r2SCAN+rVV10 shifted to the HSE06 gap gives GdAt2Cl [C2/m] an onset of direct absorption at 1 per μm of 3.52 eV, a calculated onset above band gap of 0.32 eV, an onset of direct absorption at 10 per μm of 4.44 eV, a direct absorption at 589 nm of 0.00 per μm and an efficiency of an ideal solar cell 0.5 μm thick by direct absorption of 1.2 %. r2SCAN+rVV10 shifted to the HSE06 gap predicts that C4H9B5La2O15 [Cc] has an onset of direct absorption at 1 per μm of 6.64 eV, a calculated onset above band gap of 0.07 eV, an onset of direct absorption at 10 per μm of 7.23 eV, a direct absorption at 589 nm of 0.00 per μm and an efficiency of an ideal solar cell 0.5 μm thick by direct absorption of 0.0 %. r2SCAN shifted to the HSE06 gap gives Ba6Pd5O15 [C2] an onset of direct absorption at 1 per μm of 2.83 eV, a calculated onset above band gap of 0.09 eV, an onset of direct absorption at 10 per μm of 3.44 eV, a direct absorption at 589 nm of 0.00 per μm and an efficiency of an ideal solar cell 0.5 μm thick by direct absorption of 6.4 %. r2SCAN+U+rVV10 shifted to the HSE06 gap gives InNiRbCl6 [P312] an onset of direct absorption at 1 per μm of 5.00 eV, a calculated onset above band gap of 0.35 eV, an onset of direct absorption at 10 per μm of 5.06 eV, a direct absorption at 589 nm of 0.00 per μm and an efficiency of an ideal solar cell 0.5 μm thick by direct absorption of 0.0 %.